DFT results

Ti8O13 (space group R-3) was studied in DFT-HSE06, where its theoretical direct band gap equals 0.64 eV. Within DFT-HSE06, InSiTe3 (space group R-3) is found to have a theoretical direct band gap of 1.29 eV and a theoretical SOC-corrected band gap of 1.00 eV. Within DFT-HSE06, Y2Zr8O19 (space group P-4m2) is found to have a theoretical direct band gap of 3.84 eV and a theoretical SOC-corrected band gap of 3.67 eV. Measurements on Zr0.8Y0.2O1.9 (alloy, Fm-3m) find an optical gap of 6.0 eV (direct allowed transition fit; aerosol-assisted CVD film, Tauc plot). Within DFT-HSE06, Sc2Se3 (space group Fddd) is found to have a theoretical direct band gap of 1.38 eV. As measured, it has a band gap of 2.13 eV. Cd2ZnTe2Se (space group P3m1) was studied in r2SCAN+rVV10, where its theoretical direct band gap equals 0.90 eV. Within DFT-HSE06, CaAl2O4 (space group P21/m) is found to have a theoretical direct band gap of 6.89 eV. Pb2ZrTiO6 (space group P4mm) was studied in DFT-r2SCAN, where its theoretical direct band gap equals 3.38 eV. Na3LaO3 (space group Pm-3m) was studied in DFT-HSE06, where its theoretical direct band gap equals 2.33 eV and its theoretical SOC-corrected band gap equals 2.19 eV. Co2Sc2O3Se2 (space group Immm) was studied in DFT-HSE06, where its theoretical direct band gap equals 1.28 eV. CuCdGaS3 (space group C2221) was studied in r2SCAN+rVV10, where its theoretical direct band gap equals 0.99 eV. InAsTe3 (space group R3m) was studied in DFT-HSE06, where its theoretical direct band gap equals 0.92 eV. MgIn2N2 (space group R-3m) was studied in DFT-HSE06, where its theoretical direct band gap equals 1.12 eV and its theoretical SOC-corrected band gap equals 1.05 eV. Within DFT-HSE06, YInO3 (space group P63cm) is found to have a theoretical direct band gap of 3.90 eV. Within DFT-HSE06, rock-salt LiBr (space group Fm-3m) is found to have a theoretical direct band gap of 6.21 eV. As measured, it has a band gap of 7.6 eV (NaCl structure). Within DFT-HSE06, double perovskite Ba2MgTeO6 is found to have a theoretical direct band gap of 3.94 eV. LiClO4 (space group Pnma) was studied in DFT-HSE06, where its theoretical direct band gap equals 8.39 eV. Within r2SCAN+U, Na6Cu9(PO4)8 (space group P-1) is found to have a theoretical direct band gap of 2.10 eV. MgCrVO4 (space group Imma) was studied in DFT-HSE06, where its theoretical direct band gap equals 3.00 eV, its ρ equals 4.34 g/cm³ and its energy relative to competing phases equals 3 meV per atom. Within DFT-HSE06, Ba2O(OH)2 (space group R-3m) is found to have a theoretical direct band gap of 4.75 eV. ZrRhAs (space group F-43m) was studied in DFT-HSE06, where its theoretical direct band gap equals 1.98 eV. Cs2Ba(SeO3)2 (space group R-3m) was studied in DFT-HSE06, where its theoretical direct band gap equals 5.59 eV. Within DFT-HSE06, Si2BP (space group Cc) is found to have a theoretical direct band gap of 0.88 eV. arsenopyrite FeAsS was studied in DFT-HSE06, where its theoretical direct band gap equals 1.65 eV and its theoretical SOC-corrected band gap equals 1.27 eV. In the lab, it shows a band gap of 0.78 eV. HoTiO3Cl (space group C2/m) was studied in DFT-HSE06 (remark: 4f levels left out), where its theoretical direct band gap equals 4.81 eV. Within DFT-HSE06, Ca3Al2Ge3O12 (space group Ia-3d) is found to have a theoretical direct band gap of 5.68 eV. As measured, it has an optical gap of 6.0 eV (garnet, approximate, absorption edge near 210 nm, diffuse reflectance). Ruddlesden–Popper Ba3Zr2O7 was studied in DFT-HSE06, where its theoretical direct band gap equals 4.85 eV and its theoretical SOC-corrected band gap equals 4.68 eV. Within r2SCAN+U, CoAl3O6 (space group R3) is found to have a theoretical direct band gap of 3.40 eV. Within DFT-HSE06, Li3TlCl6 (space group C2/m) is found to have a theoretical direct band gap of 3.44 eV and a theoretical SOC-corrected band gap of 3.29 eV. Within DFT-HSE06, Ba3SiI2 (space group Fddd) is found to have a theoretical direct band gap of 0.58 eV. Al4GeO8 (space group C2/m) was studied in DFT-HSE06, where its theoretical direct band gap equals 6.01 eV. V2Si2O7 (space group P-1) was studied in r2SCAN+U, where its theoretical direct band gap equals 1.64 eV. V4SiSe4S4 (space group F-43m) was studied in DFT-HSE06, where its theoretical direct band gap equals 1.48 eV.